When a Ga atom (bonded to 4 O; 3.87 Å from the defect) at interstitial H (charge +1; as a hydroxyl; nearest metals Ga at 2.5 Å, In at 2.6 Å, In at 2.8 Å, Zn at 2.8 Å and Ga at 2.8 Å) in amorphous form of InGaZnO₄ is calculated with r2SCAN (remark: such values missed their lab check; a learned potential made the glass), the quadrupole coupling C_Q of ⁷¹Ga is -13.4 MHz and the field-gradient asymmetry η is 0.61.